Simulation summary

| formula | symmetry | case | theory | remark | result |
|---|---|---|---|---|---|
| ordered In0.125Al0.875N | Cm, monoclinic | free carriers (electrons) | PBEsol on HSE06 bands | - | maximum phonon energy 110 meV |
| Cu2HgGeTeSe3 | Cm, monoclinic | holes | r2SCAN with spin–orbit coupling | The undoped crystal's own electrons and holes change the coefficient by 10 μV/K or more up to 10¹⁹ per cm³ at 300 K, up to 10²⁰ at 600 K and up to 10²⁰ at 900 K, and the second set's often at heavier doping and lower temperature too. Those values, of which some even have their sign reversed, hang on the overlap, and on giving electrons and holes the same relaxation time. r2SCAN can close a real gap. HSE06 gives these bands a gap of 0.38 eV | Seebeck coefficient at 900 K and a carrier concentration of 1e+18 cm⁻³ -53 uV/K; Seebeck coefficient at 900 K and a carrier concentration of 1e+19 cm⁻³ -40 uV/K; Seebeck coefficient at 900 K and a carrier concentration of 1e+20 cm⁻³ 89 uV/K; Seebeck coefficient at 900 K and a carrier concentration of 1e+21 cm⁻³ 137 uV/K |